First-principles data

| compound | space group | system | theory | remark | result |
|---|---|---|---|---|---|
| Mo3Al | Pm-3n | Mn migration by the vacancy mechanism, on Mo's site, paired with a vacancy of Mo | r2SCAN | not checked against measurements; an upper bound; activation energies built on it missed their lab check | activation energy for migration in the [010] direction 3.36 eV; E<sub>m</sub> (3D), upper bound 3.41 eV; peak energy of the highest impurity–vacancy exchange step, measured from the most strongly bound impurity–vacancy pair 2.50 eV |
| amorphous InGaZnO<sub>4</sub> cooled from the melt at 3 K/ps | - | metal with a share of the trapped electrons at an O vacancy holding one H (charge -1; with two electrons trapped on metals) | r²SCAN ΔSCF | not checked against measurements; a learned potential made the glass; without the cell's charged background, about 0.2 eV higher per unit of positive charge; some sites may ionize in a larger cell; some sites include a lasting rearrangement of the glass; most sites are probably less stable than at charge +1 | Ga 2p XPS binding-energy shift from the element's average in the defect-free film (mean over 24 Ga-occupied sites) -0.51 eV; lowest Ga 2p binding energy shift among 24 Ga sites with respect to the Ga average in the defect-free film -0.95 eV; highest Ga 2p core-level shift among 24 Ga sites, relative to the mean Ga 2p binding energy of the defect-free film -0.15 eV; In 3d XPS binding-energy shift from the element's average in the defect-free film (mean over 23 In-occupied sites) -0.32 eV; lowest In 3d binding energy shift among 23 In sites with respect to the In average in the defect-free film -0.60 eV; highest In 3d core-level shift among 23 In sites, relative to the mean In 3d binding energy of the defect-free film 0.12 eV |